First-principles data

Calculations on the (10$\bar{1}$1) surface of Ag1 Pt4 (R$\bar{3}$m) (7.2 Å film) with vdW-DF-C09 yield a computed bandgap of 0.0 eV.